DFT results

According to HSE06, Hf at a substitutional site in carbon (C) (Fd-3m, cubic) (charge -1, spin 1/2, about D2d symmetry, nucleus: C with 4 C at 1.51 to 1.54 Å, 5.07 Å from the atom with the most spin, mean of 8 alike) has a smallest-magnitude principal value of the ¹³C hyperfine tensor of 4.86 MHz, an intermediate-magnitude principal value of the ¹³C hyperfine tensor of 4.96 MHz, a ¹³C hyperfine tensor eigenvalue with the largest absolute value of 5.05 MHz and a core spin-polarisation contribution to the ¹³C Fermi contact term of 0.22 MHz. According to HSE06, Au on Si's site in 4H-SiC (P63mc) (4H polytype, charge -2, spin 1/2, on the hexagonal site of Si, about Cs symmetry, nucleus: C with 4 Si at 1.87 to 1.90 Å, 4.76 Å from the atom with the most spin, mean of 2 alike) has a smallest-magnitude principal value of the ¹³C hyperfine tensor of 8.54 MHz, an intermediate-magnitude principal value of the ¹³C hyperfine tensor of 8.62 MHz, a ¹³C hyperfine tensor eigenvalue with the largest absolute value of 23.9 MHz and a core spin-polarisation contribution to the ¹³C Fermi contact term of -5.61 MHz.